Computed values

LDA gives the (0001) facet of Ru$_4$Rh$_3$ (P6$_3$/m, no. 176) (slab thickness = 6.4 Å) a mean density of states in a window of roughly ±0.2 eV centred on E$_F$ of 1.674 states/eV per atom.
HSE06 gives a neutral In-on-Ta antisite in Ta3In (Pm-3n) (32-atom cell, Ta-rich) (remark: doubtful: it includes the strain energy of another functional's geometry) an energy of formation of -0.60 eV.
vdW-DF3-opt2 predicts that Au$_3$Sn$_2$Ge$_2$ (C2/m, no. 12) has a mean density of states in a window of roughly ±0.2 eV centred on E$_F$ of 0.328 states/eV per atom.
PBEsol gives a neutral nickel-site vacancy in TaRuNi$_4$ (F$\bar{4}$3m, no. 216) (24 atoms/cell) a mean density of states in a window of roughly ±0.4 eV centred on E$_F$ of 1.395 states/eV per atom, a spin polarization near E$_F$ of -7.71 %, a total spin magnetic moment of the cell of 2.738 μ_B and a largest local spin magnetic moment μ$_{spin}$ of 0.204 μ_B.
PBEsol gives Ta2Mo (P4/nmm) a lowest optical-branch frequency at the BZ center (negative for an imaginary mode) of 75.11 cm⁻¹.
r2SCAN gives the (001) facet of PdNi (C2/m, no. 12) (slab thickness = 13.0 Å) a calculated bandgap of 0.00 eV.
PBEsol predicts that the (100) facet of Pt$_2$PdNi$_6$ (P4$_2$/mnm, no. 136) (slab thickness = 15.3 Å) has a γ$_{surf}$ of 2.57 J/m^2.
HSE06 gives the (110) surface of Ag2HgGeS2Se2 (Fmm2) (11.5 Å film) an electron affinity of 4.92 eV.
rVV10 gives a sheet of CdSbO2F (P21/m) (2 layers) a cleavage energy of 1.09 J/m^2.
HSE06 gives the (100) surface of CaZnAl (Imm2) (9.0 Å film) a calculated bandgap of 0.00 eV.
r2SCAN predicts that Nb substituting for Al in hcp Al (P63/mmc) (3.12% Nb) (remark: doubtful: the k-mesh, or the interpolation on it, may be too coarse) has a mean density of states in a window of roughly ±0.4 eV centred on E$_F$ of 0.353 states/eV per atom.
r²SCAN+SOC predicts that the (11$\bar{2}$0) facet of HfZr$_2$NbN$_4$ (R3m, no. 160) (slab thickness = 7.9 Å) (remark: doubtful: it includes the strain energy of another functional's geometry) has a γ$_{surf}$ of 2.67 J/m^2.